crystal & system & theory & remark & result \\
\hline
CH$_3$CH$_2$OH(ads) → CH$_2$CH$_2$OH(ads) + H(ads) on Ru(0001) with 1.3 nm⁻² of preadsorbed 2,4-dimethylpentadienyl & 1.59 nm² cell, dmpd: 2,4-dimethylpentadienyl & r2SCAN+rVV10//rev-vdW-DF2 & the same calculation in rev-vdW-DF2 missed its lab check on clean surfaces' barriers; any barrier to entering the layer is left out & transition-state energy relative to the gas-phase reactant -0.24 eV \\
c-BN & vacancy–Si complex (V$_{N}$–Si$_{B}$), charge +1, spin 1/2, about Cs symmetry, nucleus: N with 4 B at 1.55 to 1.57 Å, 1.55 Å from the atom with the most spin, mean of 2 alike & DFT-HSE06 & - & l = 1 component of the spin population in the atom's PAW sphere 0.011 electrons \\
4H-SiC & Ti–Mg complex (Ti$_{Si}$–Mg$_{Si}$), both defects at cubic (k) sites of the Si sublattice, net magnetic moment 2 μB when the charge is 0 and 1 μB when it is -1 & DFT-HSE06 & the spin is unsure & charge-state transition level (-/0) referenced to the VBM 0.63 eV; charge-state transition level (-/0) under the CBM 2.51 eV \\
3C-SiC crystal (F-43m) with 1.5×10²¹ beryllium atoms per cubic centimeter incorporated on 3.12% of its silicon sites & neutral dopants in a periodic supercell, lattice constants fixed at the undoped r2SCAN values, 3m site symmetry, without SOC & DFT-r2SCAN & not checked against measurements & calculated host bandgap before doping 1.720 eV \\